crystal & space group & system & method & electronic DOS in a window of about ±0.2 eV centered on the Fermi energy [states/eV per atom] \\
\hline
V₅Al & Cmmm, no. 65 & (100) surface, d_slab = 8.6 Å & rev-vdW-DF2 & 1.261 \\